| crystal | symmetry | case | functional | remark | result |
|---|---|---|---|---|---|
| Zn2SiF8 | C2/m | - | r2SCAN+D3(BJ) | doubtful | m_h* (harmonic average over directions) 2.478 mₑ |
| Y2NbVO8 | I-4m2 | - | LDA | - | m_h* (harmonic average over directions) 7.888 mₑ |
| Sc2CF2 | R-3m | - | vdW-DF2 | doubtful | m_h* (harmonic average over directions) 1.139 mₑ |
| FrK2Au3Bi2 | R-3m | - | PBEsol | - | m_h* (harmonic average over directions) 0.267 mₑ; VRH shear modulus G 10.79 GPa; modulus of elasticity (Hill average) 27.57 GPa; second-order elastic constant C11 31.84 GPa; second-order elastic constant C12 14.26 GPa; second-order elastic constant C13 14.96 GPa |
| Ca2ZnNAs | P2_1/m | - | PBEsol | - | m_h* (harmonic average over directions) 0.200 mₑ |
| CrSeI | P2_1/m | atomically thin sheet, thickness of 2 layers | LDA | doubtful | m_h* (harmonic average over directions) 0.899 mₑ |
| Hg3Zn2S5 | Cm | - | PBEsol | doubtful: the gap is so narrow that the bands may be inverted | m_h* (harmonic average over directions) 0.107 mₑ |
| Sr3CoC3PN2 | Pm | - | HSE06 | - | m_h* (harmonic average over directions) 2.419 mₑ |
| CsRb3Tl2Cl10 | Pmm2 | - | optB88-vdW | doubtful | m_h* (harmonic average over directions) 1.995 mₑ |
| Ba3Mo2O9 | R-3c | - | PBEsol | - | m_h* (harmonic average over directions) 5.673 mₑ |
| BaSrMgS2Br2 | Cmcm | - | PBEsol | doubtful | m_h* (harmonic average over directions) 0.759 mₑ |
| Sn3SiO8 | Immm | - | TASK | - | m_h* (harmonic average over directions) 1.470 mₑ |
| MgTa2Se4 | Pnnm | - | SOGGA | - | m_h* (harmonic average over directions) 0.696 mₑ; VRH shear modulus G 49.96 GPa; modulus of elasticity (Hill average) 124.6 GPa; max. Γ phonon freq. (computed cell) 342.7 cm⁻¹; Poisson's ratio from the Hill-averaged bulk and shear moduli 0.247; polycrystalline longitudinal elastic wave velocity v_l 4.204 km s⁻¹ |
| SrMg2Ti2O7 | Cm | - | PBEsol | doubtful | m_h* (harmonic average over directions) 1.801 mₑ |
| Hg4TeSO8 | P2 | - | PBEsol | - | m_h* (harmonic average over directions) 0.561 mₑ |
| CsRbAs3 | Fmmm | - | r2SCAN+D4 | - | m_h* (harmonic average over directions) 0.568 mₑ |